Simulation summary

[RPBE on rescaled rev-vdW-DF2 geometries] CoSi2(110) slab with one Mg atom substituted at the Co site 3.8 Å below its Co/Si-terminated surface (remark: the same calculation in rev-vdW-DF2 missed its lab check on pure metals): Mg-on-Co substitutional formation energy E_form with chemical potentials from the elemental solids (Co ferromagnetic) = 3.11 eV
[RPBE on rescaled rev-vdW-DF2 geometries] Mg in place of one Mo atom 5.2 Å below the Mo(111) surface (remark: the same calculation in rev-vdW-DF2 missed its lab check on pure metals): substitution energy of Mg for Mo relative to bulk Mg and bulk Mo = 1.30 eV
[BEEF-vdW on rescaled rev-vdW-DF2 geometries] Hf substituted for a single top-layer atom at the (100) face of ferromagnetic Ni (remark: the same calculation in rev-vdW-DF2 missed its lab check on pure metals): Hf-on-Ni substitutional formation energy E_form with chemical potentials from the elemental solids (Ni ferromagnetic) = -1.59 eV, energy of the impurity at this site relative to the same kind of site 5.2 Å deep (negative means more stable here) = -0.39 eV
[rev-vdW-DF2] Sb in place of one Ta atom 3.3 Å below the N-terminated ε-TaN(10-11) surface (remark: this method missed its lab check on pure metals): substitution energy of Sb for Ta (Sb referenced to gas-phase SbH3 minus 3/2 H2, Ta to solid Ta) = 3.30 eV
[BEEF-vdW on rescaled rev-vdW-DF2 geometries] Pd in place of one Sc atom in the top plane of the Sc-terminated ScSi(010) surface, axes c < a < b (remark: the same calculation in rev-vdW-DF2 missed its lab check on pure metals): substitution energy of Pd for Sc relative to bulk Pd and bulk Sc = 0.78 eV, energy of the impurity at this site relative to the same kind of site 4.8 Å deep (negative means more stable here) = -0.63 eV
[r²SCAN+rVV10 on rescaled rev-vdW-DF2 geometries] Ti5Si3(0001) slab with one H atom substituted at the Si site 2.6 Å below its Si/Ti-terminated surface, H sits at the side of the vacancy, whose formation is included (remark: the same calculation in rev-vdW-DF2 missed its lab check on pure metals; the slab may have a lower magnetic state): substitutional formation energy of H on the Si site relative to ½ H2(g) and bulk Si = 2.70 eV, energy of the impurity at this site relative to the same kind of site 5.1 Å deep (negative means more stable here) = -0.42 eV
[r²SCAN+rVV10 on rescaled rev-vdW-DF2 geometries] Sc substituting for one Al atom in the outermost atomic layer of Al-terminated θ-CuAl2(001) (remark: the same calculation in rev-vdW-DF2 missed its lab check on pure metals; run without spin, though it may be magnetic): substitution energy of Sc for Al relative to bulk Sc and bulk Al = -0.84 eV, energy of the impurity at this site relative to the same kind of site 4.7 Å deep (negative means more stable here) = -0.02 eV
[rev-vdW-DF2] Ir in place of one Ti atom 4.5 Å below the Si-terminated C49-TiSi2(021) surface, axes a < c < b (remark: this method missed its lab check on pure metals; the real surface would probably be partly covered by its own adatoms): substitution energy of Ir for Ti relative to bulk Ir and bulk Ti = 2.21 eV
[r²SCAN+rVV10 on rescaled rev-vdW-DF2 geometries] Al3Ti(110) slab with one Rh atom substituted at the Ti site 1.3 Å below its Al-terminated surface (remark: the same calculation in rev-vdW-DF2 missed its lab check on pure metals): substitution energy of Rh for Ti relative to bulk Rh and bulk Ti = -0.35 eV, energy of the impurity at this site relative to the same kind of site 4.0 Å deep (negative means more stable here) = 0.12 eV
[RPBE on r²SCAN geometries] substitutional Hf on the Ta site in amorphous Ta39Al14N47, mean over sites (remark: not checked against measurements; a learned potential made the glass): ΔE_sub, reference: bulk Hf, bulk Ta = -0.87 eV
[r²SCAN+rVV10 on rescaled rev-vdW-DF2 geometries] Rh_W defect 3.1 Å below the W(100) surface (remark: the same calculation in rev-vdW-DF2 missed its lab check on pure metals): substitution energy of Rh for W relative to bulk Rh and bulk W = 1.07 eV, energy of the impurity at this site relative to the same kind of site 4.6 Å deep (negative means more stable here) = 0.26 eV
[BEEF-vdW on rescaled rev-vdW-DF2 geometries] Nb in place of one Ta atom 1.2 Å below the Si-terminated TaSi2(10-12) surface (remark: the same calculation in rev-vdW-DF2 missed its lab check on pure metals): substitution energy of Nb for Ta relative to bulk Nb and bulk Ta = -0.26 eV, energy of the impurity at this site relative to the same kind of site 4.2 Å deep (negative means more stable here) = -0.04 eV
[r²SCAN+rVV10 on rescaled rev-vdW-DF2 geometries] single Rh_Al defect 5.3 Å beneath the Al-terminated Al3Ta(110) surface (remark: the same calculation in rev-vdW-DF2 missed its lab check on pure metals): substitution energy of Rh for Al relative to bulk Rh and bulk Al = -0.04 eV
[r²SCAN+rVV10 on rescaled rev-vdW-DF2 geometries] Pd in place of one Ti atom 5.1 Å below the Si/Ti-terminated TiSi(210) surface, axes b < c < a (remark: the same calculation in rev-vdW-DF2 missed its lab check on pure metals): substitution energy of Pd for Ti relative to bulk Pd and bulk Ti = 1.92 eV
[r²SCAN+rVV10 on rescaled rev-vdW-DF2 geometries] S substituting for one Ru atom in the top layer of the Al/Ru-terminated RuAl(110) surface, S relaxes off the site (remark: the same calculation in rev-vdW-DF2 missed its lab check on pure metals; the slab may have a lower magnetic state; metastable, as the impurity lies lower away from the site): S_Ru defect formation energy with chemical potentials from gas-phase H2S minus H2 for S and the elemental solid for Ru = -1.10 eV, energy of the impurity at this site relative to the same kind of site 4.2 Å deep (negative means more stable here) = -2.66 eV
[PBEsol on r²SCAN geometries] substitutional Sn on the Ta site in amorphous Ta4N, mean over sites (remark: not checked against measurements; a learned potential made the glass): ΔE_sub, reference: bulk Sn, bulk Ta = 1.34 eV
[r²SCAN+rVV10 on rescaled rev-vdW-DF2 geometries] S in place of one Ni atom 0.1 Å below the Ni/Si-terminated NiSi(010) surface, axes b < a < c, S relaxes off the site (remark: the same calculation in rev-vdW-DF2 missed its lab check on pure metals; metastable, as the impurity lies lower away from the site): substitutional defect formation energy E_f (μ_S from gas-phase H2S minus H2, μ_Ni from the ferromagnetic elemental solid) = -0.51 eV, energy of the impurity at this site relative to the same kind of site 5.0 Å deep (negative means more stable here) = -4.06 eV
[r²SCAN+rVV10 on rescaled rev-vdW-DF2 geometries] Rh_Ti defect 4.5 Å below the Ti(0001) surface (remark: the same calculation in rev-vdW-DF2 missed its lab check on pure metals; magnetic, but relaxed without spin): substitution energy of Rh for Ti relative to bulk Rh and bulk Ti = -1.05 eV
[rev-vdW-DF2] I substituted for one Si atom in the top plane of the Si-terminated hexagonal MoSi2(10-11) surface, I relaxes off the site (remark: this method missed its lab check on pure metals): substitution energy of I for Si (I referenced to gas-phase HI minus ½ H2, Si to solid Si) = -0.72 eV, energy of the impurity at this site relative to the same kind of site 4.5 Å deep (negative means more stable here) = -4.94 eV
[rev-vdW-DF2] Ir_Ru defect 2.1 Å below the Ru(0001) surface (remark: this method missed its lab check on pure metals): substitution energy of Ir for Ru relative to bulk Ir and bulk Ru = -0.06 eV, energy of the impurity at this site relative to the same kind of site 4.2 Å deep (negative means more stable here) = 0.17 eV
[RPBE on rescaled rev-vdW-DF2 geometries] Rh_Cu defect 1.2 Å below the Cu(110) surface (remark: the same calculation in rev-vdW-DF2 missed its lab check on pure metals): substitution energy of Rh for Cu relative to bulk Rh and bulk Cu = -0.01 eV, energy of the impurity at this site relative to the same kind of site 3.7 Å deep (negative means more stable here) = 0.08 eV
[r2SCAN meta-GGA] substitutional Hf on the Ir site in amorphous Ir45Ta55, mean over sites (remark: not checked against measurements; a learned potential made the glass; only 2 sites gave a value): ΔE_sub, reference: bulk Hf, bulk Ir = 0.98 eV
[r²SCAN+rVV10 on rescaled rev-vdW-DF2 geometries] Ir_Rh defect 1.2 Å below the Rh(110) surface (remark: the same calculation in rev-vdW-DF2 missed its lab check on pure metals): substitution energy of Ir for Rh relative to bulk Ir and bulk Rh = -0.12 eV, energy of the impurity at this site relative to the same kind of site 5.2 Å deep (negative means more stable here) = -0.07 eV
[r2SCAN meta-GGA] substitutional Sn on the Pd site in amorphous Pd80Si20, mean over sites (remark: not checked against measurements; a learned potential made the glass): ΔE_sub, reference: bulk Sn, bulk Pd = -0.04 eV